When W solute atom at a CSL interface of Cu(111) and Ti(0001) (A = 0.66 nm² per solute, coincidence lattice of 4:3 surface meshes, azimuthal rotation 30°, Ti strained by -0.6% and -0.6%) is calculated with r2SCAN (remark: not checked against measurements; an idealized interface, with no sites tried inside the Ti; the conductor would break within itself first), the free-surface segregation energy from a substitutional site in bulk Cu (negative if bound) (solute on the Cu fracture surface) is 0.04 eV.
When the gas-phase oxidative addition Ir(EtCp)(CO) + SiH4 → IrH(EtCp)(SiH3)(CO) is calculated with ωB97M-V//ωB97X-D3(BJ) (remark: this method missed its lab check on transition metals' reaction enthalpies; strong spin-orbit coupling is left out), the reaction enthalpy at 298 K is -295.7 kJ/mol, the Gibbs energy of reaction at 100 °C and 1 bar is -232.2 kJ/mol, the Gibbs energy of reaction at 200 °C and 1 bar is -215.3 kJ/mol, the Gibbs energy of reaction at 300 °C and 1 bar is -198.5 kJ/mol and the Gibbs energy of reaction at 400 °C and 1 bar is -181.9 kJ/mol.
When interstitial Br (Brᵢ) diffusion in titanium disilicide in Cmcm, No. 63 (stable configuration: substitutional Br on the Si sublattice plus the ejected Si atom) is calculated with r2SCAN+rVV10 on rescaled r2SCAN geometries (remark: not checked against measurements; the lowest interstitial has a host atom off its site, which may take a high barrier to reach; the small cell strains the saddle, raising its energy; the barrier for three-dimensional diffusion is at rougher settings; one hop wasn't confirmed by a DFT saddle, so a barrier may be higher; a lower path may have been missed; reaching this path from the most stable site may cost more), the migration barrier for diffusion in three dimensions (without zero-point energy) is 2.12 eV and the migration barrier for diffusion in three dimensions (with zero-point energy from r2SCAN) is 2.12 eV.
When Se on Si's site next to interstitial Ni in diamond cubic Si in Fd-3m (charge +1, spin 1/2, about Cs symmetry, nucleus: Ni with 5 Si at 2.31 to 2.41 Å and 1 Se at 2.43 Å, part of the defect, 4.6 Å from the atom with the most spin) is calculated with PBEsol on HSE06 geometries (remark: probably depends on the cell's size), the net spin on the atom (in its Voronoi cell) is 0.077 electrons.
When a nearest-neighbor Ca_La–Mg_Al pair in rhombohedral perovskite lanthanum aluminate (charge 0, atom: Ca with 10 O at 2.32 to 2.93 Å, part of the defect) is calculated with r2SCAN, the Bader charge of Ca (ground state) is 1.60 e.
When Cr diffusion via vacancies in vanadium nitride in P6̄m2, No. 187 (replacing vanadium, with a vanadium-site vacancy as its partner) is calculated with r2SCAN, the Bader charge of Cr (in the lowest state) is 1.27 e, the magnetic moment of Cr (in the lowest state) is 0 μB, the relaxation volume (in the lowest state) is -3.4 Å³ and the shortest Cr-N distance (in the lowest state) is 1.97 Å.
We ran PBEsol on HSE06 geometries on Ag on Si's site in zinc-blende SiGe in F-43m (an ordered alloy, charge -1, spin 1, about C3v symmetry, nucleus: Si with 4 Ge at 2.40 Å, 7.84 Å from the atom with the most spin, mean of 6 alike) (remark: the ground state is unsure; the isotropic part lacks core polarization) and found that its isotropic ²⁹Si hyperfine coupling a is -6.12 MHz and its axial ²⁹Si hyperfine coupling b (A∥ = a + 2b) is -1.25 MHz.
We ran HSE06-D3(BJ)//r2SCAN+rVV10 on the reaction Ni* + 2 Cl* + 2 HBr(g) → NiBr2(g) + 2 HCl(g) at the added Ni atom (originally bonded to 4 Cl) on NiCl₂(101̄4) surface with one added formula unit of NiCl₂ (1.44 nm² supercell) (remark: r2SCAN+rVV10 missed its lab check on which materials etch) and found that its overall reaction energy per atom removed is 1.16 eV.
When the reaction SiHCl3 → SiHCl2* + Cl* (dissociative adsorption) on adsorbate-free TiN(100) (1.16 nm² supercell) is calculated with r2SCAN+rVV10 (remark: not checked against measurements), the adsorption energy before reaction (negative if bound) is -1.97 eV, the reaction energy (from the separated reactants to the product) is -1.83 eV and the reaction energy (from the separated reactants to the product, at the best site found) is -2.50 eV.
When the conversion of surface-bound Al(CH₃)₃F and WOF₃ into surface-bound Al(CH₃)₂F and WO(CH₃)F₃ on W(110) is calculated with rev-vdW-DF2 (remark: a lower path, on which other bonds change too, may exist; further bonds break past the saddle), the Al-C distance in the transition state (breaking bond) is 2.15 Å, the C-W distance in the transition state (forming bond) is 2.45 Å, the magnitude of the transition state's imaginary frequency (rigid slab) is 163 cm-1, the net Bader charge on the adsorbate in the transition state is -2.10 e and the zero-point correction to the forward barrier is 0.01 eV.
We ran RPBE//r2SCAN+rVV10 on the reaction SiH2Cl* → SiH2* + Cl* (decomposition of an adsorbed fragment; the group's Cl moves to a surface Ge atom that is three or more bonds from its site, and its Si atom bonds to a surface Ge atom that is two bonds from its site) at the two atoms of one dimer (Ge-SiH2Cl and Ge-Cl) on otherwise bare Ge(001)-(2×1) strained +1.5% in plane (2.64 nm² supercell) (remark: not checked against measurements) and found that its reaction energy (to the product, at the best site found) is 0.17 eV.
When the gas-phase ligand exchange Ti(N(CH3)2)2Cl2 + Si2H6 → TiH(N(CH3)2)Cl2 + CH3N(CH3)SiH2SiH3 is calculated with r2SCAN-D4//ωB97X-D3(BJ) (remark: not checked against measurements), the reaction enthalpy at 298 K is 99.1 kJ/mol.